Simulation summary

At the MGGAC level, trigonal Mo3WZr2N6 in P312 shows a density of states within about 0.4 eV of the Fermi level of 0.310 states/eV per atom. According to r2SCAN, hexagonal CuS (copper(II) sulfide) in P6_3mc has a density of states within about 0.4 eV of the Fermi level of 0.772 states/eV per atom. At the MS2 level, AlB2-type MnB2 in P6/mmm shows a density of states within about 0.4 eV of the Fermi level of 0.180 states/eV per atom and a largest spin moment on one atom of 2.789 μB. Experimentally, MnB2 (P6/mmm) has an ordered moment of 2.6 μB (for Mn, 77 K). According to mBEEF, tetragonal PbFeMn2 in P4/mmm has a density of states within about 0.4 eV of the Fermi level of 0.691 states/eV per atom, a spin polarisation near the Fermi level of -46.02 % and a largest spin moment on one atom of 3.945 μB. According to LDA, monoclinic AgPd3 in C2/m has a density of states within about 0.4 eV of the Fermi level of 1.351 states/eV per atom. According to r2SCAN, tetragonal AgIr5 in P4/mmm has a density of states within about 0.4 eV of the Fermi level of 0.883 states/eV per atom and a highest zone-centre vibration of the computed cell of 203.4 cm⁻¹. According to r2SCAN-L, Zn2Ge in Fm-3m has a density of states within about 0.4 eV of the Fermi level of 0.223 states/eV per atom. At the r2SCAN level, orthorhombic AgAu2CuCs4 in Pmm2 shows a density of states within about 0.4 eV of the Fermi level of 0.239 states/eV per atom, a highest zone-centre vibration of the computed cell of 188.2 cm⁻¹ and an energy of mixing from Cs4Au3Ag and Cs4Cu3Ag in the Pmm2 structure of -10.70 meV/atom. According to HSEsol, monoclinic PtW3 in P2/m has a density of states within about 0.4 eV of the Fermi level of 0.567 states/eV per atom. According to optB86b-vdW, orthorhombic Pt3CoSi8 in Cmmm has a density of states within about 0.4 eV of the Fermi level of 0.201 states/eV per atom. According to r2SCAN, monoclinic Zr4Si3Ge5 in Cm has a density of states within about 0.4 eV of the Fermi level of 0.289 states/eV per atom, a highest zone-centre vibration of the computed cell of 364.4 cm⁻¹ and an energy of mixing from ZrSi2 and ZrGe2 in the Cmcm structure of 14.48 meV/atom. At the r2SCAN level, orthorhombic Al3Au5CoZr3 in Imm2 shows a density of states within about 0.4 eV of the Fermi level of 0.340 states/eV per atom. At the LDA level, monoclinic Ni2ReCa2 in C2/m shows a density of states within about 0.4 eV of the Fermi level of 0.891 states/eV per atom. According to HSE06, monoclinic Pd2MgO3 in C2/m (keeping the MgNi2O3 lattice) has a density of states within about 0.4 eV of the Fermi level of 0.291 states/eV per atom. At the r2SCAN level, cubic Cu2P in Fm-3m shows a density of states within about 0.4 eV of the Fermi level of 0.390 states/eV per atom. At the LDA level, trigonal Zr3SnSTe7 in P3m1 shows a density of states within about 0.4 eV of the Fermi level of 0.415 states/eV per atom.